* GeSi2O6 (C2): r²SCAN (remark: doubtful) orientationally averaged effective hole mass (harmonic average) 3.342 m_e